Computed values

DFT-r2SCAN gives monoclinic Ba-Cu-Au compound Ba₈CuAu₃ (space group No. 12) a computed band gap Eg of 0.00 eV.
DFT-r2SCAN gives cubic Fe-Co-Al compound FeCoAl₂ (space group No. 225) (P = 15 GPa) a B0 of 261 GPa.